formula, system, functional, remark, result
β-Si3N4(0001) with mixed NH2 (6.0 per nm²) and NH (6.0 per nm²) termination, "reaction CoCp(CO)2 → Co(C5H5)(CO)* + CO (neutral ligand's displacement), cell cross-section 1.50 nm² parallel to the surface", transition-state theory on HSE06-D3(BJ)//r2SCAN+rVV10, not checked against measurements; a spin crossing wasn't calculated; its electronic state is in doubt, "log10 of the rate constant of crossing the barrier in s⁻¹ (from the adsorbed state, 300 °C) 1.7; log10 of the rate constant of crossing the barrier in s⁻¹ (from the adsorbed state, 400 °C) 3.4"
"GaF3(01-12), fivefold site", "ligand transfer F* + Hhfac → hfac* + HF, which hands hfac to a top Ga atom (originally bonded to 5 F), simulation cell with a 2.01 nm² cross-section parallel to the surface", transition-state theory on HSE06-D3(BJ)//r2SCAN+rVV10, r2SCAN+rVV10 missed its lab check on barriers; a lower path may exist, "log10 of the rate constant of crossing the barrier in s⁻¹ (from the adsorbed state, 150 °C) -6.3; log10 of the rate constant of crossing the barrier in s⁻¹ (from the adsorbed state, 250 °C) -2.6; log10 of the rate constant of crossing the barrier in s⁻¹ (from the adsorbed state, 350 °C) -0.1"
bare GaP(110), "etch step HF(g) → F (on 1 Ga) + H (on 1 P) (HF splitting its H-F bond, starting over Ga and P), 1.25 nm² cell", transition-state theory on HSE06-D3(BJ)//r2SCAN+rVV10, not checked against measurements, "log10 of the rate constant of crossing the barrier in s⁻¹ (from the adsorbed state, 25 °C) 10.1; log10 of the rate constant of crossing the barrier in s⁻¹ (from the adsorbed state, 250 °C) 11.1; log10 of the rate constant of crossing the barrier in s⁻¹ (from the adsorbed state, 600 °C) 11.7"
clean InSb (110), "reaction PH2C(CH3)3(g) → PHC(CH3)3* + H* (dissociative adsorption; PHC(CH3)3 goes to the In atom and H to the Sb atom) at two bonded surface atoms (bare In and bare Sb), cell cross-section 1.80 nm² parallel to the surface", transition-state theory on rev-vdW-DF2//r2SCAN+rVV10, r2SCAN+rVV10 missed its lab check on barriers, "log10 of the rate constant of crossing the barrier in s⁻¹ (from the adsorbed state, 300 °C) 0.2; log10 of the rate constant of crossing the barrier in s⁻¹ (from the adsorbed state, 400 °C) 2.1; log10 of the rate constant of crossing the barrier in s⁻¹ (from the adsorbed state, 500 °C) 3.5"